First-principles data

| Compound | Case | Functional | Remark | Result |
|---|---|---|---|---|
| In-Ga-O in the amorphous phase (In:Ga at. ratio 1:5) | Ga atom (bonded to 4 O; 3.92 Å from the defect) at an O vacancy holding one H (charge +1; as H on metal; the missing O was bonded to 3 Ga; nearest metals Ga at 1.9 Å, Ga at 2.2 Å, Ga at 2.5 Å, Ga at 3.4 Å and Ga at 3.4 Å) | LAK on r²SCAN geometries | such values missed their lab check; a learned potential made the glass; includes a lasting rearrangement of the glass | ⁷¹Ga quadrupolar coupling constant C_Q -22.3 MHz |
| amorphous oxide with a metal composition of In:Ga:Zn = 1:2:1 | Ga atom (bonded to 4 O; to 5 O without the defect; 3.90 Å from the defect) at an O vacancy (charge 0; the missing O was bonded to 1 In and 3 Ga; nearest metals Ga at 1.4 Å, In at 2.0 Å, Ga at 2.3 Å, Ga at 2.6 Å and Ga at 3.5 Å) | LAK on r²SCAN geometries | such values missed their lab check; a learned potential made the glass | ⁷¹Ga quadrupolar coupling constant C_Q 16.3 MHz |
| Ga-Zn-O in the amorphous phase (Ga:Zn at. ratio 1:2) | Ga atom (bonded to 4 O; 3.79 Å from the defect) at an O vacancy (charge +2; the missing O was bonded to 1 Ga and 2 Zn; nearest metals Zn at 1.7 Å, Ga at 2.6 Å, Zn at 3.1 Å, Zn at 3.2 Å and Ga at 3.3 Å) | LAK on r²SCAN geometries | such values missed their lab check; a learned potential made the glass | ⁷¹Ga quadrupolar coupling constant C_Q -9.1 MHz |
| amorphous form of Ga2O3 | Ga atom (bonded to 5 O; 2.79 Å from the defect) at interstitial H (charge +1; as a hydroxyl; nearest metals Ga at 2.4 Å, Ga at 2.5 Å, Ga at 2.8 Å, Ga at 3.0 Å and Ga at 3.1 Å) | r²SCAN | such values missed their lab check; a learned potential made the glass; includes a lasting rearrangement of the glass | ⁷¹Ga quadrupolar coupling constant C_Q -16.3 MHz; quadrupolar asymmetry parameter ηQ 0.70 |
| amorphous Ga-Zn oxide (Ga:Zn = 1:1) | Ga atom (bonded to 5 O at 1.83 to 2.33 Å), defect-free, quenched sample 8 | LAK on r²SCAN geometries | such values missed their lab check; a learned potential made the glass | ⁷¹Ga quadrupolar coupling constant C_Q 20.9 MHz |
| amorphous oxide with a metal composition of In:Ga:Zn = 2:3:1 | Ga atom (bonded to 5 O; 3.10 Å from the defect) at an O vacancy holding one H (charge +1; as H on metal; the missing O was bonded to 2 In and 2 Ga; nearest metals In at 2.1 Å, Ga at 2.2 Å, Ga at 2.4 Å, In at 2.5 Å and Zn at 2.9 Å) | HSE06 on r²SCAN geometries | such values missed their lab check; a learned potential made the glass; the sign means little, as η is near 1 | ⁷¹Ga quadrupolar coupling constant C_Q 13.5 MHz |
| In-Ga-O in the amorphous phase (In:Ga at. ratio 1:2) | Ga atom (bonded to 5 O at 1.83 to 2.32 Å), undefected host, quenched structure no. 6 | r²SCAN with semicore states | such values missed their lab check; a learned potential made the glass | ⁷¹Ga quadrupolar coupling constant C_Q 28.4 MHz |
| amorphous In-Ga oxide (In:Ga = 2:1) | Ga atom (bonded to 4 O; 3.32 Å from the defect) at an O vacancy holding one H (charge +1; as H on metal; the missing O was bonded to 4 In; nearest metals In at 2.1 Å, In at 2.1 Å, In at 2.4 Å, In at 2.5 Å and Ga at 3.4 Å) | r²SCAN | such values missed their lab check; a learned potential made the glass | ⁷¹Ga quadrupolar coupling constant C_Q 23.9 MHz; quadrupolar asymmetry parameter ηQ 0.61 |
| amorphous oxide with a metal composition of In:Ga:Zn = 1:4:1 | Ga atom (with a share of the trapped electrons; neighbours O at 1.83, 1.86 and 1.96 Å; nearest metal In at 2.62 Å; 3.91 Å from the defect) at interstitial H (charge -1; as a hydroxyl; nearest metals Zn at 2.4 Å, Ga at 2.4 Å, Ga at 2.4 Å, Ga at 2.5 Å and Ga at 2.7 Å) | LAK on r²SCAN geometries | such values missed their lab check; a learned potential made the glass; metals trap two of the electrons, and in HSE06 such forms are almost never as stable as charge +1; includes a lasting rearrangement of the glass | ⁷¹Ga quadrupolar coupling constant C_Q 22.3 MHz; quadrupolar asymmetry parameter ηQ 0.65 |
| Ga-Zn-O in the amorphous phase (Ga:Zn at. ratio 2:1) | Ga atom (bonded to 4 O at 1.81 to 1.95 Å), undefected host, quenched structure no. 6 | r²SCAN with semicore states | such values missed their lab check; a learned potential made the glass | ⁷¹Ga quadrupolar coupling constant C_Q 24.8 MHz |
| In-Ga-O in the amorphous phase (In:Ga at. ratio 1:1) | Ga atom (bonded to 4 O and 1 H; to 4 O without the defect; 1.62 Å from the defect) at an O vacancy holding two H (charge 0; as two H on metals; the missing O was bonded to 3 Ga; nearest metals Ga at 1.6 Å, Ga at 2.1 Å, Ga at 2.4 Å, In at 3.3 Å and Ga at 3.4 Å) | LAK on r²SCAN geometries | such values missed their lab check; a learned potential made the glass; includes a lasting rearrangement of the glass | ⁷¹Ga quadrupolar coupling constant C_Q -19.3 MHz |
| In-Ga-O in the amorphous phase (In:Ga at. ratio 3:1) | Ga atom (bonded to 5 O; 3.44 Å from the defect) at interstitial H (charge -1; as a hydroxyl; nearest metals Ga at 2.3 Å, Ga at 2.4 Å, In at 2.8 Å, In at 3.0 Å and In at 3.1 Å) | LAK on r²SCAN geometries | such values missed their lab check; a learned potential made the glass; it may ionize in a larger cell; metals trap two of the electrons, and in HSE06 such forms are almost never as stable as charge +1 | ⁷¹Ga quadrupolar coupling constant C_Q 11.3 MHz |